DFT results

r2SCAN + spin-orbit coupling predicts that Ag2SiO3 (P212121) (remark: The undoped crystal's own electrons and holes change the coefficient by 10 μV/K or more up to 10¹⁹ per cm³ at 900 K, and the second set's often at heavier doping and lower temperature too. Those values, of which some even have their sign reversed, hang on the gap, and on giving electrons and holes the same relaxation time. r2SCAN usually makes a gap too narrow. HSE06 gives these bands a gap of 2.00 eV) has an intrinsic conductivity per unit relaxation time (σ/τ) at T = 600 K of 0.00053 ×10¹⁸ per Ω m s and an intrinsic conductivity per unit relaxation time (σ/τ) at T = 900 K of 0.025 ×10¹⁸ per Ω m s.